{"formula": "CdIn2GeP4", "sg": "Pmn21", "xc": "r2SCAN+rVV10", "net magnetic moment [μB per atom]": 0.00}
{"formula": "CaSnS2", "sg": "R-3m", "xc": "HSE06+D3", "net magnetic moment [μB per atom]": 0.00}
{"formula": "CoIrSi", "sg": "Pnma", "xc": "r2SCAN meta-GGA", "net magnetic moment [μB per atom]": 0.46}
{"formula": "MoAl3", "sg": "Immm", "xc": "r2SCAN meta-GGA", "net magnetic moment [μB per atom]": 0.00}
{"formula": "LiSm2FeO6", "sg": "P2_1/c", "xc": "r2SCAN+U", "remark": "4f moments left out", "net magnetic moment [μB per atom]": 0.00}
{"formula": "Sr3As4Te3", "sg": "P2/c", "xc": "r2SCAN+rVV10", "net magnetic moment [μB per atom]": 0.00}
{"formula": "CuNbO4", "sg": "P2/c", "xc": "r2SCAN meta-GGA", "net magnetic moment [μB per atom]": 0.00}
{"formula": "NiAs-type VTe", "sg": "P63/mmc", "xc": "r2SCAN+rVV10", "net magnetic moment [μB per atom]": 0.00}
{"formula": "Ni6Cd2TlSn2", "sg": "R-3m", "xc": "r2SCAN meta-GGA", "net magnetic moment [μB per atom]": 0.00}
{"formula": "TaO(BO3)", "sg": "Imma", "xc": "r2SCAN+rVV10", "net magnetic moment [μB per atom]": 0.00}
{"formula": "Sc4Pt12Be", "sg": "Im-3m", "xc": "r2SCAN meta-GGA", "net magnetic moment [μB per atom]": 0.00}
{"formula": "FePt2Cd", "sg": "I4/mmm", "xc": "r2SCAN meta-GGA", "net magnetic moment [μB per atom]": 0.99}
{"formula": "LiAgP2S6", "sg": "C2/m", "xc": "r2SCAN+rVV10", "net magnetic moment [μB per atom]": 0.00}
{"formula": "BaCe2O4", "sg": "Pnma", "xc": "r2SCAN meta-GGA", "remark": "the magnetic order is undecided", "net magnetic moment [μB per atom]": 0.29}
{"formula": "Ba3Ag(PF6)8", "sg": "Amm2", "xc": "HSE06+D3", "remark": "the magnetic order is undecided", "net magnetic moment [μB per atom]": 0.02}
{"formula": "CsInB2N2", "sg": "P-6m2", "xc": "r2SCAN+rVV10", "net magnetic moment [μB per atom]": 0.00}